A Zn atom (bonded to 5 O; 3.48 Å from the defect) at interstitial H (charge +1; as a hydroxyl; nearest metals Zn at 2.5 Å, In at 2.8 Å, In at 2.8 Å, Ga at 3.0 Å and In at 3.1 Å) in InGaZnO4 quenched into the amorphous state at 270 K ps⁻¹ was studied in r2SCAN meta-GGA (remark: such values missed their lab check; a learned potential made the glass), where its ⁶⁷Zn NQCC (C_Q) equals 32.4 MHz and its quadrupolar asymmetry equals 0.34.